We ran r2SCAN on Sc4C2SbTe [P-6m2] and found that its V_zz(Te) is 3.12 ×10²¹ V/m² and its Te quadrupolar asymmetry parameter η_Q is 0.00.
When Ca5CuAu2 [Pbam, #55] is calculated with r2SCAN, the V_zz(Cu) is -2.67 ×10²¹ V/m², the Cu quadrupolar asymmetry parameter η_Q is 0.78, the modulus of the copper nuclear quadrupole coupling e²Qq/h is 14.2 MHz and the highest zero-field quadrupole resonance frequency of the Cu nuclei is 7.79 MHz.
When YIr2Sn2 [P4/nmm] is calculated with r2SCAN, the V_zz(Y) is 3.06 ×10²¹ V/m² and the Y quadrupolar asymmetry parameter η_Q is 0.00.
We ran r2SCAN on MgCo3Ru3P4 [P-6m2, #187] and found that its V_zz(Mg) is 0.54 ×10²¹ V/m², its Mg quadrupolar asymmetry parameter η_Q is 0.00, its modulus of the magnesium nuclear quadrupole coupling e²Qq/h is 2.62 MHz, its highest zero-field quadrupole resonance frequency of the Mg nuclei is 0.785 MHz, its V_zz(Co) is -3.40 ×10²¹ V/m² and its Co quadrupolar asymmetry parameter η_Q is 0.63.
When MgRuZn4 [Immm, #71] is calculated with r2SCAN, the V_zz(Mg) is -2.93 ×10²¹ V/m², the Mg quadrupolar asymmetry parameter η_Q is 0.39, the modulus of the magnesium nuclear quadrupole coupling e²Qq/h is 14.1 MHz, the highest zero-field quadrupole resonance frequency of the Mg nuclei is 4.11 MHz, the V_zz(Ru) is 3.55 ×10²¹ V/m² and the Ru quadrupolar asymmetry parameter η_Q is 0.63.
When YB2C2 [I4/mcm, #140] is calculated with r2SCAN, the V_zz(C) is 2.15 ×10²¹ V/m² and the C quadrupolar asymmetry parameter η_Q is 0.15.
When C13H15ClN2O [P21, #4] is calculated with r2SCAN+rVV10, the V_zz(O) is 16.0 ×10²¹ V/m², the O quadrupolar asymmetry parameter η_Q is 0.85, the modulus of the oxygen nuclear quadrupole coupling e²Qq/h is 9.91 MHz, the highest zero-field quadrupole resonance frequency of the O nuclei is 2.68 MHz, the V_zz(Cl) is 34.8 ×10²¹ V/m² and the Cl quadrupolar asymmetry parameter η_Q is 0.09.
When HfCoBC [P4/nmm, #129] is calculated with r2SCAN, the V_zz(Hf) is -4.42 ×10²¹ V/m², the Hf quadrupolar asymmetry parameter η_Q is 0.00, the modulus of the hafnium nuclear quadrupole coupling e²Qq/h is 360 MHz, the highest zero-field quadrupole resonance frequency of the Hf nuclei is 77.2 MHz, the V_zz(Co) is 4.11 ×10²¹ V/m² and the Co quadrupolar asymmetry parameter η_Q is 0.00.